crystal & case & method & remark & largest cumulative energy rise from any state to a later one on the reaction and desorption pathway [eV] \\
\hline
Cl-covered Ta(110) (4.9 Cl atoms per nm² on the terrace) & etch step *TaO + *Cl → TaOCl(g) (the Ta is an adatom, and takes Cl from the terrace), 1.23 nm² cell & r2SCAN+rVV10 & not checked against measurements; a higher saddle may lie on the way; other bonds change too; the open-shell product is less sure & 5.75 \\